First-principles data

| formula | space group | case | functional | remark | result | measured |
|---|---|---|---|---|---|---|
| reaction Ir(EtCp)(chd)* → Ir(cyclo[C(CHCH3)CHCHCHCH])(chd)* + H* on Ir(111) precovered with 1.2 (EtCp) per nm² | - | 1.61 nm² cell, chd: 1,3-cyclohexadiene | rev-vdW-DF2 | this method missed its lab check on clean surfaces' barriers; any barrier to entering the layer is left out | ETS relative to the gas-phase reactant -0.26 eV | - |
| amorphous phase of InGaZnO4 (3 K/ps quench) | - | O atom (neighbours Ga at 1.90 Å (which has 4 O), In at 2.20 Å (7 O), In at 2.21 Å (6 O), In at 2.57 Å (6 O); 3.27 Å from the defect) at an O vacancy (charge 0; the missing O was bonded to 2 Ga and 1 Zn; nearest metals Ga at 1.4 Å, Zn at 1.4 Å, Ga at 2.1 Å, Zn at 3.5 Å and Zn at 3.6 Å), broadened by 1 eV, energy scale aligned to the experimental peak of ZnO | r2SCAN with a full core hole | such values missed their lab check; a learned potential made the glass | oxygen K-edge photoabsorption onset (defined by σ reaching 0.25 Mb) 531.80 eV; center of gravity of the O K-edge absorption from 528 to 548 eV 538.12 eV; photon energy of the 1st of 4 absorption maxima at the oxygen K edge 533.1 eV; position of the 2nd of 4 oxygen K-edge absorption peaks 536.8 eV; photon energy at the 3rd of 4 O K-edge absorption maxima 538.5 eV; photon energy of the 4th of 4 absorption maxima at the oxygen K edge 543.2 eV | - |
| O vacancy with added H near the interface of Al2O3 on GaN(0001) | - | interface 1 between GaN (Ga face, (0001)) and amorphous Al2O3, 0.8 Å into the Al2O3 | TASK | one site in one model; the passivant doesn't stay bonded at the defect; includes a wider rearrangement of the stack; its depth differs with its charge; the same calculation in HSE06 missed its lab check | +3/+1 CTL relative to the GaN VBM 0.82 eV | - |
| the gas-phase dissociation NHBr2⁻ (in loosely held pieces) → NBr2 + H⁻ | - | - | ωB97M-V//ωB97X-D3(BJ) | not checked against measurements | ΔE of dissociation at 0 K 5.02 eV | - |
| monoclinic (P21/c) Hf0.5Zr0.5O2 with Gd on 3.12% of the cation sites, Sc on 3.12% of the cation sites and compensating vacancies on 1.56% of the O sites | - | stress-free, one quasi-random Hf15Zr15GdScO63 cell | r2SCAN+rVV10 | - | mean net Bader charge of Gd 2.20 e; mean net Bader charge of Hf 2.72 e; mean net Bader charge of Zr 2.68 e; mean net Bader charge of Sc 2.09 e; mean net Bader charge of O -1.35 e | - |
| methylated a-SiO2 slab modeling SiOCH, bearing 2.8 Si-CH3 groups and 1.4 OH groups per nm² | - | reaction O-H* + Hf(OiPr)4 → O-Hf(OiPr)3* + iPrOH (Hf(OiPr)4 = tetraisopropoxohafnium), surface cell area 1.45 nm², p = 10 Pa | transition-state theory on HSE06-D3(BJ)//r2SCAN+rVV10 | not checked against measurements; one patch of a glass that a learned potential made; the slab may have a lower form | Ea for desorption of the gaseous product (Arrhenius, 250 °C) 0.80 eV; log10 of the desorption rate constant of the gaseous product in s⁻¹ at 250 °C 10.0 | - |
| gaseous SiFI3⁻ | - | doublet, anion of: fluorotriiodosilane | ωB97X-D3(BJ) | - | Si–F interatomic distance 1.620 Å; length of the shortest bond between central Si and ligand I 2.514 Å; max. central atom-ligand distance d(Si-I) 2.635 Å; minimum bond angle θ(F–Si–I) 96 °; largest ∠F–Si–I 101 °; θ_min(I–Si–I) 106 ° | - |
| gas-phase dissociative ionization e⁻ + GeMe3(OPh) → GeMe3⁺ + OPh + 2 e⁻ | - | - | B2GP-PLYP-D3(BJ)//ωB97X-D3(BJ) | not checked against measurements; spin-contaminated | thermodynamic energy threshold E_thr at 0 K 9.87 eV | - |
| aqueous-phase [Ge(C2H4NO2)(OH)4]− | - | octahedral, singlet, ligand bound by 1 amine N and 1 carboxyl O; ligand, in any protonation state: glycinate | B3LYP-D4/C-PCM with no outer waters | - | d(Ge–O_carboxyl) 2.033 Å; r(Ge–N_amine) 2.122 Å; minimum germanium–oxygen bond length to an OH ligand 1.863 Å; longest Ge–O(hydroxide) bond length 1.886 Å | - |
| the gas-phase dissociation CHF2CHF → CHF=CHF + F | - | parent molecule: 1,2,2-trifluoroethyl radical | r2SCAN-D4//ωB97X-D3(BJ) | not checked against measurements | dissociation energy at 0 K 2.62 eV | - |
| MoCl5(a) → MoCl4(a) + Cl(a) on the Mo(110) surface with a preadsorbed boron density of 23.2 atoms/nm² | - | 1.12 nm² surface supercell | rev-vdW-DF2 | the saddle is mainly another motion than the bond's breaking; further bonds break past the saddle | r(Mo···Cl) of the scissile bond in the transition structure 2.28 Å; rigid-slab imaginary frequency at the first-order saddle point, given as a positive number 36 cm^-1; net Bader charge of the adsorbate at the transition state -0.45 e; ZPE correction to the forward barrier -0.01 eV | - |
| adsorbed SiHBr3 on Si-terminated Mo3Si(110) | - | - | optB88-vdW//rev-vdW-DF2 | the same calculation in rev-vdW-DF2 missed its lab check; some starts fell apart, so it may be short-lived | adsorption energy, with more negative values meaning stronger binding -0.66 eV; formation energy taking HBr(g), SiH4(g) and H2(g) as reference states -3.02 eV | - |
| Rh_i in amorphous Si3N4 | - | charge state q = -1, electron chemical potential at midgap, average over the cells' most stable sites | r2SCAN+rVV10 on r2SCAN geometries | not checked against measurements; a learned potential made the glass; the guest binds to a flaw of the glass in some cells | solution energy relative to bulk Rh 1.36 eV; solution energy referenced to the isolated Rh atom -4.43 eV | - |
| isolated system of one neutral sodium atom and one neutral bromine atom | - | spin treatment: unrestricted, state: lowest found | scalar-relativistic r2SCAN | - | ⟨S^2⟩ at 1.8 Å separation 0.00; ⟨S^2⟩ at 2 Å separation 0.00 | - |
| AlN(0001), with NH2 on three in four of the top Al atoms and NH3 on the rest | - | reaction N-H* + Ru(dmpd)2 → N-Ru(dmpd)* + Hdmpd (Ru(dmpd)2 = bis(2,4-dimethylpentadienyl)ruthenium), 1.00 nm² cell | HSE06-D3(BJ)//r2SCAN+rVV10 | not checked against measurements; the polar slab has an unscreened field | energy of the adsorbed products relative to the separated reactants 1.78 eV; reaction energy to the fully separated products, referenced to the separated reactants 3.04 eV; ΔEr for non-interacting reactants going to non-interacting products, with the surface annealed -0.19 eV; energy cost of desorbing the volatile by-product 1.26 eV | - |
| the gas-phase dissociation TaClBr4 → TaBr4 + Cl | - | - | r2SCAN-D4//ωB97X-D3(BJ) | not checked against measurements | dissociation energy at 0 K 3.67 eV | - |
| alpha-Al2O3 | R-3c | N on O's site next to N on O's site, charge -1, spin 1/2, about C1 symmetry, nucleus: N with 4 Al at 1.84 to 1.99 Å, part of the defect, 2.61 Å from the atom with the most spin | r2SCAN on HSE06 geometries | in a test radical the isotropic part was over 25% off the all-electron value | a_iso(¹⁴N) 24.7 MHz; axial part b of the ¹⁴N hyperfine interaction (A∥ = a_iso + 2b) 14.0 MHz | - |
| the gas-phase dissociation OsO3F → OsO2F + O | - | - | PBE0-D3(BJ)//ωB97X-D3(BJ) | not checked against measurements | dissociation energy at 0 K 3.83 eV | - |
| gas-phase reaction e + BBrI2 → BBrI + I⁺ + 2e | - | - | r2SCAN-D4//ωB97X-D3(BJ) | not checked against measurements | thermodynamic energy threshold E_thr at 0 K 13.61 eV | - |
| amorphous Al2O3 on single-layer WSe2 | - | mean line of the regular O atoms inside the amorphous Al2O3 in a stack | HSE06 ΔSCF on HSE06+D3(BJ) geometries | one small model of the interface | core-level O 1s binding energy (from the valence band maximum of monolayer WSe2, calibrated to one measured line) 530.81 eV | - |
| gas-phase reaction BH2OCH(CH2N(CH3)2)(CH3) → BH2OCH(CH2NCH3)(CH3) + CH3 | - | - | a collision-limit estimate on ωB97M(2)//PBE0-D3(BJ) with Lindemann falloff | not checked against measurements | log10 of the upper-bound first-order rate constant (s⁻¹) at 300 °C under 100 Pa of N2 -8.6 | - |
| Ti2N | P4_2/mnm, No. 136 | dissolved Li, element-rich limits at μi = μi(pure element) or where a vacancy formation energy reaches zero, other compounds neglected | PBEsol on r2SCAN geometries | not checked against measurements; this route is in doubt | activation energy for interstitial diffusion at equilibrium under Ti-rich conditions, referenced to the most stable site 1.34 eV; activation energy for interstitial diffusion at equilibrium under N-rich conditions, referenced to the most stable site 3.55 eV | - |
| 4H-SiC | P6_3mc, No. 186 | interstitial tantalum atom (Ta(i)) | DD-RSH-CAM | - | nearest-neighbour Ta–C distance, charge state -1 2.20 Å | - |
| cyclo[C(CC)CCC(CH2)CHCH]_ads → cyclo[C(CC)CCC(CH)CHCH]_ads + H_ads at the ruthenium (10-15) surface | - | - | rev-vdW-DF2 | - | r(C···H) of the scissile bond in the transition structure 1.57 Å; rigid-slab imaginary frequency at the first-order saddle point, given as a positive number 863 cm^-1; net Bader charge of the adsorbate at the transition state -1.79 e; ZPE correction to the forward barrier -0.17 eV | - |
| TiN(111) with a full monolayer of O at the next-layer N lattice sites and 1/3 ML H bonded to O | - | reaction O-H* + MoO2Cl2 → O-MoOCl2(OH)*, 0.93 nm² surface unit cell | r2SCAN+rVV10 | - | Bader net atomic charge of the reacting H at the saddle point 0.66 e; Bader net atomic charge of the reacting Mo at the saddle point 2.35 e | - |
| zincblende GeSi | F-43m, No. 216 | bismuth incorporated on the germanium sublattice (Bi(Ge)), ordered cell, defect charge +1, scattering by free carriers not included | PBEsol (partly with r2SCAN force constants) + T-matrix and Boltzmann transport | the same calculation in r2SCAN missed its lab check on dopants that give free carriers; the real, disordered material conducts heat much less well | n_defect for a 10% reduction in κL at 300 K 9.8e+17 cm⁻³; n_defect for a 50% reduction in κL at 300 K 4.2e+19 cm⁻³ | - |
| ferroelectric Pca2_1 Hf0.5Zr0.5O2(001) film sandwiched between Mo(110) electrodes under short-circuit conditions | - | 8 cation planes thick, ordered alloy, bcc Mo strained to fit the film, abrupt single-domain model, polarization counted from cubic fluorite, with 1/2 O added and 1/2 H added for each outermost cation at its top interface, polarized toward the top interface | r2SCAN+rVV10 | not checked against measurements; includes any change in the interface's reconstruction | energy change from the stoichiometric interface (relative to O2 and H2 at 0 K, uncorrected) -4.77 eV per OH added | - |
| an isolated pair of neutral O and P atoms | - | lowest electronic state found, classical scattering by the repulsive part of the potential, P striking O at rest, by laboratory energy | scalar-relativistic r2SCAN | not checked against measurements | cross-section for nuclear stopping at an energy of 294 eV 266 eV Å²; cross-section for nuclear stopping at an energy of 881 eV 445 eV Å²; cross-section for nuclear stopping at an energy of 2936 eV 611 eV Å²; cross-section for nuclear stopping at an energy of 8808 eV 726 eV Å² | - |
| HfCl3 | P63/mcm | - | rev-vdW-DF2 | not checked against measurements; has imaginary modes; open d shells are described poorly without a U | formation enthalpy -1.84 eV/atom | HfCl3 (phase not stated): formation enthalpy -778 kJ/mol |
| the gas-phase dissociative electron attachment e⁻ + InClBr → InBr⁻ + Cl | - | - | r2SCAN-D4//ωB97X-D3(BJ) | not checked against measurements | thermodynamic energy threshold E_thr at 0 K 1.46 eV | - |
| amorphous multicomponent oxide with In, Ga and Zn cations in a mole ratio of 10:1:1 | - | In atom (with a share of the trapped electrons; neighbours O at 2.08, 2.09, 2.18 and 2.25 Å; nearest metal In at 3.03 Å; 5.25 Å from the defect) at interstitial H (charge -1; as a hydroxyl; nearest metals In at 2.6 Å, In at 2.6 Å, In at 2.8 Å, In at 2.9 Å and In at 3.0 Å) | HSE06 on r2SCAN geometries | such values missed their lab check, which had only other elements; a learned potential made the glass; it may ionize in a larger cell; metals trap two of the electrons, and in HSE06 such forms are almost never as stable as charge +1; includes a lasting rearrangement of the glass; the sign means little, as η is near 1 | ¹¹⁵In quadrupolar coupling constant C_Q 112 MHz; EFG asymmetry parameter η 0.96 | - |
| the reaction Ta(N(CH3)2)4N* + H* → Ta(N(CH3)2)3N* + HN(CH3)2* on N-terminated ε-TaN(10-11) | - | - | r2SCAN+rVV10//rev-vdW-DF2 | the same calculation in rev-vdW-DF2 missed its lab check | reaction barrier referenced to the separately adsorbed reactants 2.38 eV | - |